First-principles data

With r²SCAN, we obtain for a Zn atom (bonded to 4 O at 1.94 to 2.04 Å) in low-density a-InGaZnO4 model with ρ = 4.75 g·cm⁻³ (defect-free, quenched sample 7) (remark: such values missed their lab check; a learned potential made the glass) a ⁶⁷Zn quadrupole coupling constant (C_Q) of 16.0 MHz and an asymmetry parameter of the nuclear quadrupole interaction of 0.82.